{"compound": "Fe4MnPt3", "space_group": "Pmmm, no. 47", "method": "hybrid DFT (HSE06)", "remark": "doubtful: the cell isn't fully relaxed", "calculated E_g [eV]": 0.0}
{"compound": "Cu5Ge", "space_group": "C2/m, no. 12", "method": "MACE-MPA-0 (machine-learned potential)", "remark": "without LO-TO splitting", "highest phonon wavenumber at q = 0 (without LO–TO splitting) [cm⁻¹]": 218}
{"compound": "F6MgV", "space_group": "Fm-3m, no. 225", "method": "DFT (r2SCAN)", "remark": "doubtful: the run may have ended in a false, metastable or unconverged electronic or spin state", "DOS within ~0.2 eV of E_F [states/eV per atom]": 0.900, "electron spin polarization in an energy window around E_F [%]": 100}
{"compound": "Ge2MnNiY", "space_group": "I-4m2, no. 119", "method": "DFT (PBEsol)", "volume [Å³/atom]": 16}